Crystal & Symmetry & Method & Enthalpy of formation [eV/atom] \\
\hline
EuPO₃ & No. 14 & DFT (r2SCAN) & -2.79 \\
YbMg₂Bi₂ intermetallic & No. 164 & r2SCAN+rVV10 & -0.65 \\
CsCaBi intermetallic & No. 129 & DFT-PBE & -0.74 \\
KAlC₂O₆ & No. 167 & r2SCAN+rVV10 & -2.14 \\